At the DFT (PBEsol) level, WMoN2 (space group P3m1) (-1.5% (0001) biaxial strain) shows an average volume per atom of 11 Å^3/atom.